| Formula | Case | Theory | Valence band maximum below the vacuum level [eV] |
|---|---|---|---|
| lithium tetrafluoroaluminate (LiAlF<sub>4</sub>) | (110) thin film, approx. thickness 9 Å, Br instead of the outermost F | DFT-PBEsol | 7.35 |